1. Zr-Pt-Cu compound Zr2PtCu, (110)-oriented slab, about 9 Å thick: PBEsol WF 3.8 eV